DFT results

Formula; Symmetry; Theory; Remark; Top optical phonon [cm-1]
VFePtPd; I-4m2; SevenNet-l3i5 (machine-learned potential); without LO-TO splitting; 213
Mg2MnPd3; P-3m1; DFT (r2SCAN); "not the ground state; without LO-TO splitting"; 289
Ru2CoNi; R-3m; DFT (PBEsol); without LO-TO splitting; 260
Ta2W3; P4/mmm; EAM (force field); without LO-TO splitting; 182
Ga5PSb4; Imm2; PET-MAD-S 1.6 (machine-learned potential); without LO-TO splitting; 336
Ru5Pt4; I4/mmm; PET-OMAD-S (machine-learned potential); without LO-TO splitting; 237
Na2IrO4; C2/m; MACE-MPA-0 (machine-learned potential); without LO-TO splitting; 696
Nb6Mo5Al; Immm; DFT (PBEsol); without LO-TO splitting; 320